formula; space group; method; result
cubic La1 Mn4 O12 Sr3; Im-3m; HSE06; computed band gap 0.0 eV
cubic Ir1 O6 Ra2 Y1; Fm-3m; r²SCAN; "interband ε2 (0.5 eV) 3.0; interband ε2 (0.75 eV) 0.41; interband ε2 (1 eV) 0.06; interband ε2 (1.25 eV) 0.00; interband ε2 (1.5 eV) 0.00; interband ε2 (2 eV) 1.1"